Within SevenNet-0 (machine-learned potential), paramontroseite VO₂ (+2.4% equibiaxial strain in (010), other strain components zero) (remark: doubtful: it relaxed to a cell whose proportions differ from the given one's by over 8%; without LO-TO splitting) is found to have a top optical phonon of 691 cm-1. In experiments on unstrained VO2 (low-temperature phase, P21/c), the highest zone-centre phonon is 710 cm⁻¹ (infrared-active, E perpendicular to a_m, infrared spectroscopy).
Within DFT (PBEsol), trigonal scandium indium gallium nitride Sc₃In₂GaN₆ (P3m1) (shear strain of +2.25% between the [1-100] and [0001] directions) (remark: without LO-TO splitting) is found to have a top optical phonon of 663 cm-1.
BaMgPd2 (R-3m) was studied in SOGGA (remark: without LO-TO splitting), where its top optical phonon equals 291 cm-1.
rhombohedral Sr-Au-Zn compound Sr₂AuZn (R3m) was studied in HSEsol (remark: without LO-TO splitting), where its top optical phonon equals 164 cm-1.
rhombohedral ordered Cd₀.₈Hg₀.₂Te (R3m) (shear strain of +1.5% between the [11-20] and [0001] directions) was studied in PET-MAD-S 1.6 (machine-learned potential) (remark: without LO-TO splitting), where its top optical phonon equals 158 cm-1.
tetragonal calcium scandium selenide CaSc₂Se₄ (I422) (same cell size and shape as CaAl₂Se₄) was studied in DFT (PBEsol) (remark: without LO-TO splitting), where its top optical phonon equals 373 cm-1.
Within r2SCAN meta-GGA, orthorhombic ordered Ta₀.₅Nb₀.₅P (Pmm2) (+1.5% isotropic strain within the (010) plane) (remark: without LO-TO splitting) is found to have a top optical phonon of 393 cm-1.
Within DFT (PBEsol), monoclinic yttrium silver indium selenide Y₃Ag₄InSe₈ (C2/m) (remark: without LO-TO splitting) is found to have a top optical phonon of 264 cm-1.
Within SevenNet-0 (machine-learned potential), tetragonal Ag-Ni-Al compound Ag₂NiAl₃ (P4/mmm) (remark: doubtful: it relaxed to a cell whose proportions differ from the given one's by over 8%; without LO-TO splitting) is found to have a top optical phonon of 318 cm-1.
orthorhombic Hf-Sn compound Hf₂Sn (Cmmm) (+1% isotropic strain within the (100) plane) was studied in r2SCAN meta-GGA (remark: without LO-TO splitting), where its top optical phonon equals 174 cm-1.
trigonal In₄Al₂AsSb₅ (P3m1) (+1% isotropic strain within the (0001) plane) was studied in r2SCAN meta-GGA (remark: without LO-TO splitting), where its top optical phonon equals 315 cm-1.
trigonal ordered Rb₀.₅K₂.₅P (P3m1) (+0.75% isotropic strain within the (0001) plane) was studied in DFT (PBEsol) (remark: without LO-TO splitting), where its top optical phonon equals 170 cm-1.
tetragonal scandium titanium zinc carbide Sc₂TiZnC (P4/mmm) was studied in r2SCAN meta-GGA (remark: without LO-TO splitting), where its top optical phonon equals 550 cm-1.
tetragonal Hg₂SnGeP₄ (I-4) (same cell size and shape as Hg₂SnSiP₄) was studied in DFT (PBEsol) (remark: without LO-TO splitting), where its top optical phonon equals 373 cm-1.
Within SevenNet-0 (machine-learned potential), orthorhombic strontium scandium silver selenide SrScAgSe₃ (Cmcm) (remark: without LO-TO splitting) is found to have a top optical phonon of 178 cm-1.
Within HSE06 hybrid DFT, hexagonal Ni-Sn compound NiSn (P6₃/mmc) (under uniaxial strain of +1.5% in the [0001] direction, other dimensions fixed) (remark: without LO-TO splitting) is found to have a top optical phonon of 248 cm-1.
trigonal HfSn₄S₆Se₄ (P3m1) (+1.5% equibiaxial strain in (0001), other strain components zero) was studied in r2SCAN+D3(BJ) (remark: without LO-TO splitting), where its top optical phonon equals 340 cm-1.
rhombohedral Ga₃AlBAs₅ (R3m) (same cell size and shape as Ga₃AlBP₅) was studied in r2SCAN meta-GGA (remark: without LO-TO splitting), where its top optical phonon equals 690 cm-1.
cubic copper silicide Cu₇Si (Fm-3m) (+1% uniaxial strain parallel to [110]) was studied in GFN1-xTB (tight binding) (remark: without LO-TO splitting), where its top optical phonon equals 166 cm-1.
hexagonal potassium silver gold telluride K₂AgAuTe₂ (P-6m2) was studied in HSE06 hybrid DFT (remark: without LO-TO splitting), where its top optical phonon equals 146 cm-1.
MgCd2BeSSe3 (Pm) was studied in PET-OMAD-S (machine-learned potential) (remark: without LO-TO splitting), where its top optical phonon equals 439 cm-1.
Within DFT (PBEsol), orthorhombic scandium hafnium oxide Sc₂HfO₂ (Immm) (remark: without LO-TO splitting) is found to have a top optical phonon of 501 cm-1.
Within MACE-MPA-0 (machine-learned potential), tetragonal barium zirconium titanium nitride Ba₂ZrTiN₄ (P4mm) (+1.2% isotropic strain within the (001) plane) (remark: without LO-TO splitting) is found to have a top optical phonon of 733 cm-1.
trigonal Ni-Ag-Cu-In compound Ni₂AgCuIn₂ (P3m1) was studied in r2SCAN meta-GGA (remark: without LO-TO splitting), where its top optical phonon equals 207 cm-1.
Within MACE-MPA-0 (machine-learned potential), rhombohedral cadmium mercury telluride Cd₂Hg₅Te₇ (R3m) (remark: without LO-TO splitting) is found to have a top optical phonon of 140 cm-1.
monoclinic tin titanium telluride Sn₂TiTe₆ (C2/m) was studied in rVV10 (remark: without LO-TO splitting), where its top optical phonon equals 209 cm-1.
Mg2Zn2STe3 (Pmm2) was studied in r2SCAN+D4 (remark: without LO-TO splitting), where its top optical phonon equals 345 cm-1.
Zn2SeTe (P3m1) (at 0.5 GPa) was studied in DFT (PBEsol) (remark: without LO-TO splitting), where its top optical phonon equals 233 cm-1.
V2MoAu (P4/nmm) was studied in MACE-MPA-0 (machine-learned potential) (remark: without LO-TO splitting), where its top optical phonon equals 280 cm-1.
cubic Cu-Pd-Sn compound CuPd₂Sn (Fm-3m) was studied in HSE06 hybrid DFT (remark: without LO-TO splitting), where its top optical phonon equals 176 cm-1.
orthorhombic Hf-Ti-In compound Hf₃Ti₂In (Cmmm) (P = 1.5 GPa) was studied in HSE06 hybrid DFT (remark: without LO-TO splitting), where its top optical phonon equals 258 cm-1.
Within r2SCAN meta-GGA, BeMg3TeS3 (R3m) (remark: without LO-TO splitting) is found to have a top optical phonon of 473 cm-1.